First-principles data

| compound | space group | functional | crystallographic density D_x [g/cm^3] | formation energy ΔE_cp relative to the most competing phases [meV/atom] | energy of cohesion [eV atom⁻¹] | DOS at the Fermi level [per eV per atom] | lab value |
|---|---|---|---|---|---|---|---|
| monoclinic niobium diarsenide | C2/m | r2SCAN+rVV10 | 7.44 | -90 | 4.93 | 0.07 | density 7.41 g/cm³ (monoclinic) |
| cubic copper monoselenide | F-43m | DFT (PBE) | 5.69 | -15 | 3.20 | 0.86 | CuSe (P63/mmc): cohesive energy 603 kJ/mol (heats of formation); CuSe (klockmannite (α), P63/mmc): density 5.99 g/cm³ |